compound; symmetry; case; functional; remark; result; observed
GaAlAs2(11-20) surface; No. 156; 4.0 Å film; DFT (PBEsol); -; EA 3.8 eV; -
VMoN2(10-10) surface; No. 164; 7.2 Å film; DFT (LDA); -; work function 4.8 eV; -
WMoSe4; No. 12; nanosheet, 2 layers; DFT (PBEsol); -; EA 3.9 eV; -
CoP2 (cobalt diphosphide); No. 14; (100) face, 10.1 Å film; DFT (PBEsol); -; EA 5.2 eV; -
B2Te5; No. 87; -; DFT (r2SCAN); -; computed E_g (direct) 1.249 eV; -
1T-tin(IV) selenide; No. 164; Br-on-Se substitution (BrSe), 1 in 18; PET-MAD-S 1.6+D3(BJ) (machine-learned potential); -; ΔE_sub -0.9 eV; -
beta-Sn-type indium(III) antimonide(100) surface; -; 17.9 Å film; DFT (PBE); -; work function 4.2 eV; InSb (F-43m): work function = 4.77 eV (300 K, photoelectric emission)
WMoSi4(100) surface; No. 12; 11.7 Å film; DFT (PBEsol); -; surface energy 2.7 J m-2; -
In2PSb; P3m1; (11-20) surface, 17.8 Å film; DFT (PBE); -; "average nearest-neighbor distance 2.644 angstrom; extent of the slab's atomic coordinates along the surface normal 16.66 angstrom; closest atom–atom distance 2.527 angstrom"; -
ZrTaSiGe; No. 47; -; DFT (PBE); -; "DOS near E_F (about ±0.4 eV) 0.502 states/eV per atom; formation energy referenced to the Pmmm phases of Zr2SiGe and Ta2SiGe 23.68 meV per atom"; -
CdHgBe2S4; P3m1; (11-20) surface, 9.3 Å film; PBE+D3(BJ); doubtful: it includes the strain energy of another functional's geometry; surface energy 0.3 J m-2; -
MgCdSSe(11-20) surface; No. 156; 4.2 Å film; DFT (PBEsol); -; E_vac − E_VBM 6.4 eV; -